DFT results

1. MgP₄ (P2₁/c), gap: HSE06, wavelength: 589, thickness: 500: an independent-particle absorption spectrum (r2SCAN, shifted to HSE06's gap) computed optical absorption edge minus bandgap 0.64 eV, n(589 nm) 3.34, birefringence at 589 nm 0.385